crystal	case	functional	remark	result
Ru(0001) surface with a 1/4 ML p(2×2) oxygen adlayer in hcp hollow sites	surface Ru atom (bonded to H and 9 Ru; 1.2 Å below the adsorbate-free surface's top heavy atom) beside the adsorbed product of the step NH3 → NH2* + H* (NH3 dissociates at a bond to H), coverage 0.99 × 10¹⁴ cm⁻²	r2SCAN+rVV10	the product may have lower forms	Ru-H bond distance 1.89 Å; smallest bonded Ru–Ru distance 2.56 Å; Ru-Ru bond length (max) 2.76 Å
bare RuAl(110) surface	surface Ru atom (bonded to H, 6 Al and 4 Ru; level with the adsorbate-free surface's top heavy atom; one of 2 alike) beside reacted HF (split into F (on Al and Ru) and H (on Ru)), coverage 1.00 × 10¹⁴ cm⁻²	r2SCAN+rVV10	other products may be lower	Ru-H bond distance 1.81 Å; smallest bonded Ru–Al distance 2.54 Å; longest Ru-Al bond distance 2.62 Å; smallest bonded Ru–Ru distance 2.89 Å; Ru-Ru bond length (max) 3.08 Å